Computed values

Q: What does PBEsol ΔSCF on r²SCAN+rVV10 geometries give for a surface Ta atom (bonded to 3 N and H, and to C of the adsorbate; level with the adsorbate-free surface's top heavy atom; one of 2 alike) beside reacted SiMe3Cl (split into C2H6Si (on Ta), CH3 (on Ta) and Cl (on Ta)) on bare θ-TaN(0001), ending in Ta (surface concentration Γ = 1.12 nm⁻²) (remark: its lab check passed, but had no case like this; the surface is metastable, as it has a lower form; other products may be lower)?
A: The binding energy offset of the tantalum 4f7/2 photoemission peak from the substrate's own peak is -0.68 eV.